DFT results

Si3N4 on Si(001), Si atom (bonded to 1 F at 1.65 Å, 1 N at 1.76 Å and 2 Si at 2.35 to 2.42 Å; bonded to the added F; 1.1 Å into the Si from the interface) at an N vacancy with added 2 F (charge +1; 0.2 Å into the Si from the interface) in a stack
functional: r2SCAN ΔSCF on HSE06 geometries
remark: atoms' shifts narrowly missed their lab check; one small model of the interface; the frozen core made Si's shifts 12% too large in test molecules
Si 2p chemical shift relative to the same atom in the absence of the defect: 0.65 eV